First-principles data

We ran r2SCAN ΔSCF on r2SCAN+rVV10 geometries on an O atom (bonded to C, and to Al of the surface) of intact adsorbed acetone on OH-terminated amorphous Al₂O₃ (7.2 OH nm⁻²) (surface coverage 0.90 nm⁻²) (remark: not checked against measurements; one small patch, and a learned potential made the glass; the surface is metastable, as it has a lower form) and found that its initial-state part of the O 1s shift (relative to O bonded to C in gaseous acetone) is 2.03 eV.
We ran r2SCAN+rVV10//rev-vdW-DF2 on SiF₄* → SiF₃* + F* on Si-terminated tetragonal MoSi₂(112) with 7.3 preadsorbed Si atoms/nm² (surface cell area 1.24 nm²) (remark: the same calculation in rev-vdW-DF2 missed its lab check on clean surfaces' barriers; the surface itself rearranges; the layer rearranges into a lower form than its reference; the search may have missed a lower arrangement of the layer) and found that its reverse Ea relative to isolated adsorbed products is 1.56 eV.
When a free-standing (100) slab, 1.84 nm thick, of CoAl (#221) (conduction along [010] at 300 K, 13 layers of atoms, each face ending in aluminum) is calculated with r2SCAN on rescaled PBEsol geometries (remark: not checked against measurements), the ballistic-limit G/W (chemical potential shift Δμ = -0.2 eV) is 12.5 G₀/nm, the ballistic-limit G/W (chemical potential shift Δμ = -0.1 eV) is 12.4 G₀/nm, the ballistic-limit G/W (chemical potential shift Δμ = +0.1 eV) is 11.8 G₀/nm and the ballistic-limit G/W (chemical potential shift Δμ = +0.2 eV) is 13.8 G₀/nm.
When the reaction Co(NO)* → Co* + NO* on Co/Si-terminated CoSi(100) precovered with 15.4 Si per nm² (1.17 nm² cell) is calculated with harmonic transition-state theory on rev-vdW-DF2 (remark: this method missed its lab check on clean surfaces' barriers; the surface itself rearranges; the program warned about an electronic state; the layer rearranges into a higher form than its reference, and a lower one may exist), the log10 of the forward rate coefficient in s⁻¹ at 200 °C is 4.4, the log10 of the forward rate coefficient in s⁻¹ at 300 °C is 5.9 and the log10 of the forward rate coefficient in s⁻¹ at 400 °C is 7.0.
When the gas-phase reaction P(iPr)3 → PH(iPr)2 + propene is calculated with r2SCAN-D4//PBE0-D3(BJ) (remark: not checked against measurements), the Δ‡H at 298 K (one step) is 271.4 kJ/mol.
When an As substitutional on Si (As_Si) in alpha-quartz SiO₂ (#154) (most stable geometry for each charge state) is calculated with r2SCAN (remark: not checked against measurements), the charge-state transition level (−/+) referenced to the VBM is 3.44 eV, the rate of change with pressure of ET − EV for the (+1/-1) level is 84 meV/GPa and the pressure derivative of the (+1/-1) level depth below the conduction-band minimum is 9 meV/GPa.
When HF attack on a Si(OH)₃-OSiH₃ cluster representing SiO₂ with Si–O bond rupture in aqueous medium (1 M etchant, 6 more waters treated explicitly, associative channel) is calculated with LC-ωPBE-D3(BJ)/SMD//B3LYP-D4 (remark: this method missed its lab check; the change with temperature is unreliable), the log10 of the per-bond transition state theory rate in s⁻¹ at 80 °C in 1 M etchant is 1.7.
When the gas-phase dissociation PCl2(OiPr)⁻ → PCl(OiPr) + Cl⁻ is calculated with ωB97M-V//ωB97X-D3(BJ) (remark: not checked against measurements), the dissociation energy D_0 is 0.82 eV.
When SiH(CH3)3 adsorbed on Ni(111) is calculated with detailed balance with unit sticking on rev-vdW-DF2 (remark: this method missed its lab check on binding energies), the log10 of the desorption rate constant in s⁻¹ at 200 °C is 11.1, the log10 of the desorption rate constant in s⁻¹ at 300 °C is 11.7 and the log10 of the desorption rate constant in s⁻¹ at 400 °C is 12.1.
We ran r2SCAN+rVV10 on Ca-substituted polar orthorhombic Hf₀.₅Zr₀.₅O₂ with Ca on 3.12% of cation sites and 1.56% of the O sites vacant to compensate it (on a (111) polar-phase template at -3% epitaxial strain, in its own energetically favored orientation, one Zr₁₆Hf₁₅CaO₆₃ quasirandom configuration) and found that its average effective coordination number of Ca is 6.1, its mean bond length around Ca is 2.279 Å, its average effective coordination number of Hf is 6.6, its mean bond length around Hf is 2.107 Å, its average effective coordination number of Zr is 6.7 and its mean bond length around Zr is 2.122 Å.
We ran r2SCAN+rVV10 on a substrate-free ZrO₂ film with a thickness of 8 cation layers, cut parallel to the (101) plane of the polar Pca21 crystal (polar axis c, in-plane lattice relaxed, with areas as cut, with 1 × (OH⁻ added on the positive face and H⁺ added on the negative face) per 37 Å² cell) (remark: not checked against measurements) and found that its lower principal in-plane strain from the bulk's lattice (positive if tensile) is -2.86 %, its higher principal in-plane strain from the bulk's lattice (positive if tensile) is 0.90 % and its energy gained by relaxing the in-plane lattice is 22.7 meV per cation.
We ran r2SCAN + transition-state theory with r2SCAN vibrations on HfSi (#62) (Hf-rich by 0.2 at.%) (remark: this method missed its lab check on diffusion in compounds; a lower path may exist) and found that its diffusion activation energy Q of Si along [100] for net transport, not tracer diffusion, at 300 °C is 3.56 eV, its base-10 logarithm of the net-transport diffusion coefficient of silicon along [100], as distinct from its tracer value, in cm²/s at 100 °C is -50.8, its base-10 logarithm of the net-transport diffusion coefficient of silicon along [100], as distinct from its tracer value, in cm²/s at 300 °C is -34.0, its base-10 logarithm of the net-transport diffusion coefficient of silicon along [100], as distinct from its tracer value, in cm²/s at 400 °C is -29.3, its pre-exponential factor of the net-transport (not tracer) diffusion coefficient of Si along a is 0.002 cm²/s and its a-axis diffusion activation volume of Si for net transport, not tracer diffusion is 0.68 atomic volumes.
When the O-site F dopant in a-InGaZnO₄ (at an O site originally bonded to Ga at 1.93 Å, Zn at 1.95 Å, Ga at 1.97 Å) is calculated with HISS (remark: a learned potential made the glass; not checked against measurements; one site in one model; includes a lasting rearrangement of the glass), the charge-state transition level (−/+) under the CBM is -0.74 eV.
When a F substitutional on P (F_P) in zinc-blende BP (#216) (defect charge +1, 1 unpaired spin, with off-site relaxation of F) is calculated with r2SCAN, the on-site spring constant k_min of fluorine in the most compliant direction is 3.1 eV/Å², the F self-force constant in the principal direction of intermediate stiffness is 3.2 eV/Å² and the largest eigenvalue of the on-site force-constant matrix of F is 18.1 eV/Å².
When Y on Ti's site in cubic SrTiO3 (Pm-3m) (in the growth that favours it most, with chemical potentials relative to the elements of -8.04 eV for Y and -8.87 eV for Ti) is calculated with r2SCAN with HSE06 band edges + a polaron self-interaction correction (remark: not checked against measurements), the charge-state 0 formation energy (EF at the VB maximum) is 2.52 eV.
When the reactant complex of the gas-phase protolysis BCl3 + HN(CH3)2 → BCl2N(CH3)2 + HCl (singlet) is calculated with ωB97X-D3(BJ), the S_rel (298 K, 1 bar, separated reactants as zero) is -175.0 J/(mol K) and the overall charge on the first reactant's atoms by Hirshfeld (stockholder) partitioning is -0.40 e.